Computed values

When TiNb (Cmmm) (+3% biaxial strain in the (010) plane, other dimensions held) is calculated with GGA-PBEsol, the density of states within about 0.2 eV of the Fermi level is 1.868 states/eV per atom, the mean Fermi velocity is 3.334 10⁵ m/s, the energy relative to the unstrained cell is 29.55 meV/atom and the mean in-plane stress, positive in tension is 8.609 GPa. When MoSnSe4 (P-6m2) is calculated with rev-vdW-DF2, the density of states within about 0.2 eV of the Fermi level is 0.328 states/eV per atom. We ran revPBE on SnMoS4 (#8) (-3% biaxial strain in the (100) plane) and found that its density of states within about 0.2 eV of the Fermi level is 0.368 states/eV per atom. When antiperovskite MgCNi3 (at 12 GPa) is calculated with GGA-PBEsol, the density of states within about 0.2 eV of the Fermi level is 0.830 states/eV per atom. We ran rev-vdW-DF2 on ordered NbS0.5Se1.5 (#156) and found that its density of states within about 0.2 eV of the Fermi level is 0.921 states/eV per atom. When hcp platinum is calculated with GGA-PBE, the density of states within about 0.2 eV of the Fermi level is 1.918 states/eV per atom, the mean Fermi velocity is 3.698 10⁵ m/s and the energy relative to the fcc structure is 55.60 meV/atom. When Ti2Nb3Mo3 (#25) (+2.4% biaxial strain in the (010) plane) is calculated with DFT-LDA, the density of states within about 0.2 eV of the Fermi level is 1.321 states/eV per atom. When GeBeSeTe (#187) is calculated with SCAN, the density of states within about 0.2 eV of the Fermi level is 0.175 states/eV per atom. When ZnTaN2 (P-6m2) (on the lattice of MnTaN2) is calculated with GGA-PBE, the density of states within about 0.2 eV of the Fermi level is 0.412 states/eV per atom and the mean Fermi velocity is 3.727 10⁵ m/s. We ran GGA-PBE on HgCdSeTe (Amm2) (on the lattice of HgZnSeTe) and found that its density of states within about 0.2 eV of the Fermi level is 0.249 states/eV per atom and its mean Fermi velocity is 6.778 10⁵ m/s. We ran GGA-PBEsol on Pt3IrGe2Si2 (Pm) (+3% biaxial strain in the (010) plane, other dimensions held) and found that its density of states within about 0.2 eV of the Fermi level is 0.271 states/eV per atom, its energy relative to the unstrained cell is 32.50 meV/atom and its mean in-plane stress, positive in tension is 10.61 GPa. When L13 Pt3Cu is calculated with revPBE, the density of states within about 0.2 eV of the Fermi level is 0.820 states/eV per atom. When Ta2NbSi6 (C222) is calculated with r2SCAN meta-GGA (remark: doubtful: the average over energy may be far from the value at the Fermi level itself, and can even change the other way), the density of states within about 0.2 eV of the Fermi level is 0.346 states/eV per atom. When PtCo2NiB4 (#6) (-1.5% biaxial strain in the (100) plane) is calculated with r2SCAN meta-GGA, the density of states within about 0.2 eV of the Fermi level is 0.487 states/eV per atom, the energy relative to the unstrained cell is 4.588 meV/atom and the mean in-plane stress, positive in tension is -5.748 GPa. When Au3CuSn4 (#164) is calculated with revPBE, the density of states within about 0.2 eV of the Fermi level is 0.372 states/eV per atom. We ran WC on FeNi3Si2 (P-3m1) and found that its density of states within about 0.2 eV of the Fermi level is 0.577 states/eV per atom, its spin polarisation near the Fermi level is -8.73 % and its largest spin moment on one atom is 0.903 μB. We ran GFN1-xTB (tight binding) on Nb2Se3 (P21/m) (+1.2% uniaxial strain along [100]) and found that its density of states within about 0.2 eV of the Fermi level is 0.943 states/eV per atom, its energy relative to the unstrained cell is 0.822 meV/atom and its uniaxial stress, positive in tension is 1.126 GPa. We ran GGA-PBEsol on ordered Si0.5Sn0.5 (#119) and found that its density of states within about 0.2 eV of the Fermi level is 0.401 states/eV per atom and its mean Fermi velocity is 12.57 10⁵ m/s. When Mg3Sn (Pm-3m) is calculated with GGA-PBE, the density of states within about 0.2 eV of the Fermi level is 0.407 states/eV per atom, the shear modulus (Hill average) is 23.14 GPa, the Young's modulus (Hill average) is 58.86 GPa, the elastic constant C11 is 77.43 GPa, the elastic constant C12 is 25.71 GPa and the elastic constant C44 is 21.49 GPa. When V3B4 (#71) is calculated with revPBE, the density of states within about 0.2 eV of the Fermi level is 0.415 states/eV per atom. When PbHgSSe (P4/mmm) is calculated with r2SCAN meta-GGA, the density of states within about 0.2 eV of the Fermi level is 0.209 states/eV per atom and the mean Fermi velocity is 7.373 10⁵ m/s. When NiCdCuAl (#216) is calculated with GGA-PBEsol, the density of states within about 0.2 eV of the Fermi level is 0.373 states/eV per atom and the mean Fermi velocity is 8.637 10⁵ m/s. When InBN2 (#187) is calculated with vdW-DF (remark: doubtful: it relaxed to a cell whose proportions differ from the given one's by over 8%), the density of states within about 0.2 eV of the Fermi level is 0.116 states/eV per atom. When Ni3Ag3Sn2 (#25) (+1% biaxial strain in the (010) plane) is calculated with GGA-PBEsol, the density of states within about 0.2 eV of the Fermi level is 0.612 states/eV per atom, the energy relative to the unstrained cell is 1.508 meV/atom and the mean in-plane stress, positive in tension is 1.618 GPa. When Pd4GeSi3 (Pm) (-2% biaxial strain in the (010) plane) is calculated with RPBE, the density of states within about 0.2 eV of the Fermi level is 0.232 states/eV per atom. We ran DFT-LDA on NiIrCl6 (#5) (-3% uniaxial strain along [100]) and found that its density of states within about 0.2 eV of the Fermi level is 0.536 states/eV per atom, its spin polarisation near the Fermi level is 94.33 %, its largest spin moment on one atom is 0.763 μB, its energy relative to the unstrained cell is 4.043 meV/atom and its uniaxial stress, positive in tension is -2.274 GPa. When Ta2Nb2Si3Ge (#6) (-1.5% biaxial strain in the (001) plane) is calculated with DFT-LDA, the density of states within about 0.2 eV of the Fermi level is 0.368 states/eV per atom. We ran GGA-PBEsol on ZnMgGa2Ge2 (#156) (on the lattice of LiMgGa2Ge2) and found that its density of states within about 0.2 eV of the Fermi level is 0.326 states/eV per atom. We ran revPBE on Cr3Si-type V3Pt (+3% biaxial strain in the (110) plane) and found that its density of states within about 0.2 eV of the Fermi level is 1.411 states/eV per atom. We ran r2SCAN meta-GGA on ZrWC2 (#25) (-1% uniaxial strain along [001]) and found that its density of states within about 0.2 eV of the Fermi level is 0.686 states/eV per atom, its mean Fermi velocity is 3.095 10⁵ m/s, its energy relative to the unstrained cell is 1.492 meV/atom and its uniaxial stress, positive in tension is -4.071 GPa. We ran MS2 on NbMoSe3Te (P3m1) (+2% biaxial strain in the (0001) plane) and found that its density of states within about 0.2 eV of the Fermi level is 0.520 states/eV per atom. When PdNiSi2 (#4) (-2.25% uniaxial strain along [001], other dimensions held) is calculated with TPSS, the density of states within about 0.2 eV of the Fermi level is 0.298 states/eV per atom.